AuIn₂Sc (I4/mmm) by r²SCAN => density of states at the Fermi level with spin-orbit coupling 0.33 per eV per atom
C₁₃H₁₁CuNO₄ (Cc) by r2SCAN+rVV10 => avg. Bader vol. (N) 11.9 Å³, avg. Bader vol. (H) 5.6 Å³, avg. Bader vol. (Cu) 10.7 Å³, avg. Bader vol. (C) 9.7 Å³, avg. Bader vol. (O) 14.7 Å³
Al₂Ni₂Sc (P4/nmm) by r²SCAN => Drude plasma energy ħΩ_p 4.40 eV, root-mean-square Fermi velocity 4.57 ×10⁵ m/s, ρ·λ 11.8 ×10⁻¹⁶ Ω m², ħω_p,min 2.69 eV, largest intraband plasma frequency 5.04 eV, figure of merit ρλ along the optimal transport axis 8.92 ×10⁻¹⁶ Ω m²
C10H8O6Zn (C2/c) by HSE => theoretical minimum direct energy gap 3.43 eV, theoretical fundamental gap including spin–orbit effects 3.40 eV
ScMoGe (Pnma) by r²SCAN => scandium electric field gradient (Vzz) 1.29 ×10²¹ V/m², (Vxx − Vyy)/Vzz at the Sc site 0.46, Sc NQCC (absolute value) 6.87 MHz, max. NQR freq. (Sc) 1.44 MHz, molybdenum electric field gradient (Vzz) 5.13 ×10²¹ V/m², (Vxx − Vyy)/Vzz at the Mo site 0.80
BaF₄Ge (P4/nmm) by r2SCAN with spin–orbit coupling => magnitude of the valence-band spin splitting 0.00 meV, valence-band linear Rashba/Dresselhaus spin-splitting coefficient 0.00 eV Å, CB spin splitting 0.00 meV, linear spin-splitting coefficient of the conduction band 0.00 eV Å
BCeMoO₆ (P2₁/c) by r2SCAN+U => avg. Bader vol. (Ce) 17.1 Å³, avg. Bader vol. (Mo) 10.1 Å³, avg. Bader vol. (B) 1.4 Å³, avg. Bader vol. (O) 14.3 Å³
YMnGeO5 (P-1) by r2SCAN+U => C11 230 GPa, C12 108 GPa, C13 82.2 GPa, C22 256 GPa, C23 94.6 GPa, C33 250 GPa
BIn₂Pd₂Pt₄ (I4/mmm) by r²SCAN => C11 298 GPa, C12 152 GPa, C13 153 GPa, C33 257 GPa, C44 12.3 GPa, C66 32.7 GPa
CuGa₂Mg₈ (C2/m) by r²SCAN => C44 33.4 GPa, C55 14.6 GPa, C66 24.4 GPa, C15 -9.8 GPa, C25 2.5 GPa, C35 7.0 GPa
F₅KSe (Pnma) by r²SCAN => avg. Bader vol. (K) 19.9 Å³, avg. Bader vol. (Se) 11.1 Å³, avg. Bader vol. (F) 15.1 Å³
Ag₈SSe₂ (Cm) by r²SCAN => minimum Ag–S interatomic distance 2.48 Å, minimum Ag–Se interatomic distance 2.53 Å
AlPd₃Zr₂ (P6₃/mmc) by r²SCAN => ε″ (interband, 3 eV) 12, ε″ (interband, 5 eV) 7.1
AsNbSc (Pnma) by r²SCAN => worst-axis resistivity scaling figure of merit ρ0 × λ 38.1 ×10⁻¹⁶ Ω m²
HgNpS₅Sr₂ (Cmc2₁) by HSE => theoretical minimum direct energy gap 2.19 eV
In₂MgY₃ (Cmmm) by r²SCAN => 4d-projected local density of states at the Fermi level per eV per yttrium atom 0.94, 5s-projected local density of states at the Fermi level per eV per indium atom 0.018, 5p-projected local density of states at the Fermi level per eV per indium atom 0.21
KO₉Si₃Ta (P6̄c2) by r²SCAN => CBM effective mass 3.50 mₑ
Bi₂BrEuO₄ (P4/mmm) by r²SCAN => mean Bader charge on europium atoms 2.12 e, mean Bader charge on bismuth atoms 1.87 e, mean Bader charge on oxygen atoms -1.28 e, mean Bader charge on bromine atoms -0.72 e
Ba₂CuIrN (P4/mmm) by r2SCAN+rVV10 => minimum Ir–N interatomic distance 1.88 Å, minimum Ba–N interatomic distance 2.85 Å, minimum Ba–Cu interatomic distance 3.41 Å
Ac3Ga5SnO14 (P321) by r2SCAN with spin–orbit coupling => magnitude of the valence-band spin splitting 19 meV, valence-band linear Rashba/Dresselhaus spin-splitting coefficient 0.09 eV Å, CB spin splitting 0.00 meV
C8H14Cu2N6O5 (C2/c) by r2SCAN+rVV10 => Cu 3d orbital occupancy per atom 9.3, Cu 3d-band center vs. VBM (occupied states) -2.24 eV, C 2p orbital occupancy per atom 2.3, C 2p-band center vs. VBM (occupied states) -5.77 eV, O 2p orbital occupancy per atom 4.7, O 2p-band center vs. VBM (occupied states) -4.53 eV
Fe₂MgO₆S₂Sr₄ (P4̄m2) by r²SCAN => avg. Bader vol. (Sr) 16.6 Å³, avg. Bader vol. (Mg) 6.4 Å³, avg. Bader vol. (Fe) 8.3 Å³, avg. Bader vol. (O) 13.8 Å³, avg. Bader vol. (S) 34.8 Å³
CuHgKS₂ (P2/c) by r2SCAN+rVV10 => minimum Cu–S interatomic distance 2.12 Å, minimum Hg–S interatomic distance 2.62 Å, minimum K–S interatomic distance 3.18 Å
Ga₄La₂O₉ (Pbam) by r²SCAN => lanthanum electric field gradient (Vzz) -32.1 ×10²¹ V/m², (Vxx − Vyy)/Vzz at the La site 0.02, La NQCC (absolute value) 160 MHz, max. NQR freq. (La) 34.3 MHz
Pt3InO6 (Cmmm) by r²SCAN => O 2p orbital occupancy per atom 4.8, DOS-weighted average of E − EF over occupied O 2p states -5.94 eV
FHO₃PRb (P2₁/c) by r²SCAN => hole effective mass along the b axis 14 mₑ, mh at 18° to [001] 20 mₑ, hole effective mass at 18° from the normal to the bc plane 38 mₑ
AlBiO₃ (I4/mcm) by r²SCAN => electron effective mass mn* (density of states) 0.41 mₑ, effective density of states for electrons at T = 300 K 6.7e+18 per cm³, E_CB2 − E_CB1 2.18 eV, effective mass of holes 1.5 mₑ, effective hole mass for density of states calculations 3.0 mₑ, hole effective density of states (Nv) at 300 K 1.3e+20 per cm³
AuNiPdPt (P4mm) by r²SCAN => real relative permittivity (n² − k²) at 633 nm -15, imaginary dielectric function ε2(633 nm) 21
C₈H₅BrO₄ (P1̄) by r2SCAN+rVV10 => bromine electric field gradient (Vzz) 81.7 ×10²¹ V/m², (Vxx − Vyy)/Vzz at the Br site 0.26, Br NQCC (absolute value) 610 MHz, max. NQR freq. (Br) 308 MHz
Y6AsP2Se3 (C2/m) by r²SCAN => real relative permittivity (n² − k²) at 633 nm 2.2, imaginary dielectric function ε2(633 nm) 1.5
Mg₂Zr (Cmcm) by r²SCAN => free-carrier plasma energy without interband screening 4.25 eV, lowest bare plasma energy over all polarisations 3.60 eV, lowest plasmon energy ħω_pl 12.67 eV, plasmonic quality factor −ε1/ε2 at 633 nm 0.49, opaque-surface solar absorptance α_sol 31 %, luminous transmittance of a 10 nm thick film 22 %
FeMnSi₂ (P4/mmm) by r²SCAN => logarithmic derivative of the magnetic moment with respect to volume 8.47, bulk modulus of elasticity 234 GPa